r2SCAN run on MnP4 (manganese tetraphosphide) (C2/c) (remark: the magnetic order is undecided) finished: net spin moment = 0.0 μB/atom
r2SCAN+U run on Li3FeO4 (P2/c) finished: calculated lowest direct bandgap = 1.63 eV
r2SCAN+U run on MnCrO4H (Pm) finished: E_f = -1.9 eV/atom
PBEsol run on Ta3C2N (P6_3/mmc), compare: mixture finished: volume calculated with the PBEsol functional = 10.84 Å³ per atom, PBEsol formation energy = -0.889 eV/atom
r2SCAN run on MnTi (Pm-3m) finished: ρ_calc = 6.16 g/cc, energy above the lowest-energy combination of other phases = -21 meV/atom, E_coh = 4.08 eV/atom, total DOS at the Fermi energy = 0.89 per eV per atom
r2SCAN run on SnInMn (P4/nmm) finished: ρ_calc = 7.23 g/cc, energy above the lowest-energy combination of other phases = -9 meV/atom, E_coh = 3.01 eV/atom, total DOS at the Fermi energy = 0.37 per eV per atom
r2SCAN run on CoRb3S3 (C2/m) finished: ρ_calc = 3.14 g/cc, energy above the lowest-energy combination of other phases = 6 meV/atom, E_coh = 3.31 eV/atom
r2SCAN run on HfCu2Si2 (I4/mmm) finished: shear modulus = 71 GPa, Young's modulus = 186 GPa